crystal & symmetry & system & method & result \\
\hline
Ga$_{2}$CuTe$_{4}$ & I-42m, No. 121 & input cell in Fmm2, No. 42 & DFT-PBEsol & wavenumber of the lowest-lying optical phonon at the Brillouin zone centre (negative if imaginary) 57.67 cm⁻¹ \\
Zn$_{2}$Ir$_{2}$La & I4/mmm, No. 139 & - & SCAN & computed bandgap energy 0.00 eV \\